{"compound": "Zr⁻ + F channel of DEA to gaseous ZrF", "method": "PBE0-D3(BJ)//ωB97X-D3(BJ)", "remark": "not checked against measurements; a ground state's spin is unsure; an atom's spin-orbit lowering may be too small", "thermochemical threshold at 0 K [eV]": 5.67}
{"compound": "gas-phase electron-impact dissociative ionization Al(OAc) + e⁻ → OAc⁺ (rearranged) + Al + 2e⁻", "method": "B2GP-PLYP-D3(BJ)//ωB97X-D3(BJ)", "remark": "not checked against measurements", "thermochemical threshold at 0 K [eV]": 12.93}